| compound | space group | theory | calculated band gap [eV] |
|---|---|---|---|
| Sc2ReOs3 | P63/mmc | r²SCAN | 0.00 |